Computed values

Task: estimate the DFT-HSE06 result for a neutral oxygen vacancy defect (VO) (next to 2 Si) in orthorhombic GeSiN2O (Pmm2) (40 atoms per supercell).
Answer: average outward relaxation of the first-neighbor shell around the defect -0.244 Å and largest displacement magnitude among host-lattice atoms 0.271 Å

Task: estimate the DFT (LDA) result for a neutral lithium vacancy defect (VLi) in a sheet of Li2TeI6 (relative to the pure elements, supercell of 63 atoms) (remark: doubtful: it includes the strain energy of another functional's geometry).
Answer: ΔE_f 3.6 eV

Task: estimate the DFT-PBEsol result for a (11-20)-oriented slab of ZnHgS2 (thickness: approx. 8 Å, indexing: ordered cell, substitution: Te for outermost S).
Answer: ionisation energy 5.4 eV

Task: estimate the BEEF-vdW result for a neutral silver vacancy defect (VAg) (next to 8 Ag, 2 Al and 2 Cu) in orthorhombic AlCu5Ag6 (Amm2) (relative to the pure elements, supercell of 36 atoms) (remark: doubtful: it includes the strain energy of another functional's geometry).
Answer: ΔE_f 0.0 eV